Computed values

DFT (LDA) predicts that NiSi (nickel monosilicide) [#194] (remark: doubtful: it includes the strain energy of another functional's geometry) has an energy difference ΔE with respect to the Pnma phase of 547.9 meV per atom.
DFT-PBE predicts that anatase-type zirconia has an energy difference ΔE with respect to the Pnma phase of -110.1 meV per atom.
PET-OMat-S (machine-learned potential) predicts that PtSi (platinum silicide) [#221] has an energy difference ΔE with respect to the Pnma phase of 453.4 meV per atom.
DFT-r2SCAN gives ZrSi [Cmmm] (remark: doubtful: it includes the strain energy of another functional's geometry) an energy difference ΔE with respect to the Pnma phase of 413.9 meV per atom.